HgTe in F-43m, (110) surface, 13.8 Å film
functional: MS2
valence band maximum below the vacuum level: 4.96 eV
experiment: HgTe (F-43m): ionisation energy = 5.5 eV (photoelectric threshold)

ordered Sn₀.₅Ge₀.₅SSe in Pm, #6, sheet, 1 ML
functional: r2SCAN+D3(BJ)
remark: doubtful
valence band maximum below the vacuum level: 6.43 eV

α-cesium chloride (110) surface, d_slab = 11.2 Å
functional: PBE+D4
valence band maximum below the vacuum level: 5.38 eV
experiment: CsCl (Pm-3m): ionisation energy = 7.71 eV (photoelectric threshold)

lead metagermanate (001) surface in C2/m, #12, d_slab = 20.1 Å
functional: r2SCAN+rVV10
valence band maximum below the vacuum level: 5.54 eV